Compound & Space group & Case & Method & Remark & Result \\
\hline
Sc$_3$Ni$_2$Hg & P4/mmm & - & DFT (PBEsol) & - & cell volume per atom 17 A^3/atom \\
Hf$_3$ZrFe$_4$ & I4/mmm & ordering with I4/mmm symmetry, 50% of pairs unlike & r2SCAN-L & - & calculated energy gap 0.0 eV \\
W$_5$Nb & P4/mmm & - & HSE06 hybrid DFT & - & average DOS within approximately ±0.2 eV of the Fermi level 0.285 states/eV per atom \\
Pb$_2$CdZnSe$_4$ & P3m1 & - & r2SCAN meta-GGA & - & CBM effective mass 0.60 m0 \\
Ba2RuFeO6 & Fm-3m & +1.5% uniaxial strain along [111], other dimensions held & HSE06 hybrid DFT & - & calculated energy gap 1.4 eV \\
LaFeSi$_3$ & I4mm & - & MS-PBEl & - & cell volume per atom 17 A^3/atom \\
δ-AuSn & - & - & TASK & - & average DOS within approximately ±0.2 eV of the Fermi level 0.291 states/eV per atom; Fermi velocity averaged over the Fermi surface 13.08 10⁵ m/s \\
BiV$_2$F$_9$ & P321 & - & r2SCAN meta-GGA & - & cell volume per atom 14 A^3/atom \\
C$_{14}$H$_{10}$As$_4$ & P$\bar{1}$ & - & r2SCAN+D4 & doubtful: it includes the strain energy of another functional's geometry & formation energy from the elements 0.1 eV/atom \\
Bi$_3$S$_4$ & R$\bar{3}$m & - & HISS & - & calculated energy gap 0.0 eV \\
FeNiCu$_2$ & P4mm & - & PBEsol+DMFT & - & maximum long-time d-shell magnetic moment in the paramagnetic phase 2.067 Bohr magnetons; largest instantaneous d-shell magnetic moment 2.478 Bohr magnetons \\
Cu$_3$AuAg$_2$Zn$_8$ & Pm & - & WC & doubtful: the cell's symmetry or starting geometry may have kept it from a lower structure & average DOS within approximately ±0.4 eV of the Fermi level 0.248 states/eV per atom \\